Formula & Symmetry & Theory & Heat of formation [eV/atom] \\
\hline
Ruddlesden–Popper Li2SrNb2O7 & I4/mmm, no. 139 & HSE06 & -2.77 \\